{"compound": "low-density a-InGaZnO4 (ρ = 4.75 g/cm³)", "system": "O atom (bonded to 2 Ga and 1 Zn; 3.76 Å from the defect) at interstitial H (charge -1; as a hydroxyl; nearest metals Zn at 2.5 Å, In at 2.7 Å, In at 2.7 Å, Ga at 2.9 Å and Ga at 3.6 Å)", "method": "r2SCAN", "remark": "such values missed their lab check; a learned potential made the glass; it may ionize in a larger cell; metals trap two of the electrons, and in HSE06 such forms are almost never as stable as charge +1", "electric quadrupole coupling constant C_Q of the O-17 nucleus [MHz]": -4.58, "ηQ": 0.80}